DFT results

a polar Pca2_1 HfO2(001) slab between the Ti faces of two TiN(111) electrodes shorted together (8 cation planes thick, rock-salt TiN strained to fit the film, abrupt single-domain model, polarization counted from cubic fluorite, with 1/2 O added for each outermost cation at its top interface, polarized toward the top interface) was studied in spin-polarized r2SCAN+rVV10 on geometries relaxed without spin (remark: not checked against measurements; includes any change in the interface's reconstruction), where its uncorrected change in energy on oxygen uptake by the stoichiometric interface, with O2 at 0 K as reference equals -5.71 eV per O added.
a polar Pca2_1 Hf0.5Zr0.5O2(001) slab between the O faces of two IrO2(100) electrodes shorted together (8 cation planes thick, ordered alloy, rutile IrO2 strained to fit the film, abrupt single-domain model, polarization counted from cubic fluorite, with 1 O added for each outermost cation at its top interface, polarized away from the top interface) was studied in spin-polarized r2SCAN+rVV10 on geometries relaxed without spin (remark: not checked against measurements; the film became distorted at an interface; the reference film became distorted at an interface; includes any change in the interface's reconstruction), where its uncorrected change in energy on oxygen uptake by the stoichiometric interface, with O2 at 0 K as reference equals 0.58 eV per O added.
an MFM capacitor at V = 0 (film: Pca21 HfO2 (111), both electrodes: Ru (0001)) (6 cation planes thick, hcp Ru strained to fit the film, abrupt single-domain model, polarization counted from cubic fluorite, with 1 O added for each outermost cation at its top interface, polarized away from the top interface) was studied in RPBE on r2SCAN+rVV10 geometries (remark: not checked against measurements; includes any change in the interface's reconstruction), where its uncorrected change in energy on oxygen uptake by the stoichiometric interface, with O2 at 0 K as reference equals -1.80 eV per O added.
a short-circuited CoSi2(001)/Hf0.5Zr0.5O2(001)/CoSi2(001) capacitor with a ferroelectric Pca2_1 film and Si-terminated electrodes (8 cation planes thick, ordered alloy, fluorite-type CoSi2 strained to fit the film, abrupt single-domain model, polarization counted from cubic fluorite, with 1 O added for each outermost cation at its top interface, polarized toward the top interface) was studied in LDA on r2SCAN+rVV10 geometries (remark: not checked against measurements; the electrode is strained by up to 5.1%; an electrode reconstructed; includes any change in the interface's reconstruction), where its uncorrected change in energy on oxygen uptake by the stoichiometric interface, with O2 at 0 K as reference equals -4.71 eV per O added.